compound; symmetry; case; theory; E(ε) − E(0) [meV per atom]; shearing stress [GPa]
Co3Mo2Ru7; Pm; applied [100]–[010] shear of +2.25%; SevenNet-0 (machine-learned potential); 0.251; 0.474